Computed values

At the the study of adsorption in HSE06+D4 (starting from r2SCAN's structures) level, the (201) surface of Nb2CuSi2 [P4/mbm] shows an adsorption energy of oxygen from HSE06 with the D4 dispersion correction of -1.151 eV. According to DFT (r2SCAN), the (10-10) surface of ScPd6Si4 [P-6m2] has an E_surf of 1.4 J m-2. According to DD-RSH-CAM with spin-orbit coupling, Mo2Te3Se [P3m1] has a theoretical band-gap energy of 0.9 eV. At the r2SCAN+rVV10 level, ZnAlAsSe [Pmn21] shows a theoretical band-gap energy of 2.1 eV. At the r2SCAN+U level, Mn16TeO31 [Cm] (remark: the magnetic order is undecided) shows a largest atomic magnetic moment of 3.24 μB, a magnetization of 1.31 T and an absolute DOS spin polarization at E_F of 100 %. At the DFT (r2SCAN) level, the (10-1) surface of LuMg4Al3Cr4S16 [P2/m] shows an E_surf of 1.1 J m-2. At the r2SCAN+rVV10 level, La3Pd2Cu3 [P-62m] shows a magnetic moment of 0.0 μB/atom. According to r2SCAN+rVV10, Sc4HgS2 [Cmcm] has a mean atomic volume of 20 Å^3/atom. At the r2SCAN, against HSE06's band edges level, a Sn dopant on a W site (Sn_W) in cation-ordered wurtzite Zn3WN4 shows an ionization energy of the deepest defect level, measured from the nearer band edge of 0.86 eV. At the r2SCAN+rVV10 level, Mg4TeSe3 [Pmn21] shows a mass density of 3.46 g cm⁻³, a formation energy with respect to competing phases of 22 meV per atom and an atomization energy per atom of 3.57 eV/atom. At the r2SCAN+rVV10 level, the (02-21) surface of PdAu [R-3m] shows a work function of 5.3 eV. According to DFT (r2SCAN), Sr2AlSbO6 [Fm-3m] has a magnetic moment of 0.0 μB/atom. At the r2SCAN+D4 level, ScBr [R-3m] shows a mean atomic volume of 26 Å^3/atom. At the r2SCAN, against HSE06's band edges level, interstitial O (O_i) in ZrSi2O6 [C2/c] shows a donor ionization energy ΔE_D from the conduction band edge of 5.26 eV, an acceptor energy level E_A measured from the top of the valence band of 3.25 eV and an ionization energy of the deepest defect level, measured from the nearer band edge of 3.25 eV. According to DFT (r2SCAN), the (102) surface of NdCoAsH [P4/nmm] has a work function of 3.8 eV. At the the study of a defect (r2SCAN, against HSE06's band edges, with one trapped carrier's self-interaction removed) level, the Mg interstitial (Mg_i) in Sc4Hf3O12 [P-1] shows a defect formation energy (DFE) with E_F at the center of the band gap, under defect-favoring growth conditions of -1.02 eV and an interstitial formation energy at mid-gap (elemental reference) of -1.29 eV. According to DFT (r2SCAN), V2WO8 [Cm] has a mass density of 4.81 g cm⁻³, a formation energy with respect to competing phases of 25 meV per atom and an atomization energy per atom of 6.03 eV/atom. At the DFT (r2SCAN) level, AcMg4Ga2 [Cmmm] shows a mean atomic volume of 24 Å^3/atom. At the DFT (r2SCAN) level, the (110) surface of B2 YRh [Pm-3m] (remark: on (110), next to Rh and Y) shows a dissociative chemisorption energy of H2 with fragments on neighbouring sites at the r²SCAN level of -1.83 eV. According to r2SCAN+rVV10, a neutral vacancy on the W sublattice (V_W) in YWN2 [P-1] (W-rich) has an energy of formation of 0.8 eV. At the DFT (r2SCAN) level, Pr2TeO6 [P212121] shows a formation enthalpy of -2.7 eV/atom. According to DFT (r2SCAN), Ga4Al4Zr32CN24 [P-6m2] (no spin) has a mean atomic volume of 14 Å^3/atom. According to hybrid DFT (HSE06), Hg3SeS2 [C2] has a theoretical direct gap E_g^dir of 1.80 eV and a theoretical band gap with SOC of 1.78 eV. At the hybrid DFT (HSE06) level, Pb5Zr4TiO15 [Cm] shows a theoretical band-gap energy of 4.0 eV.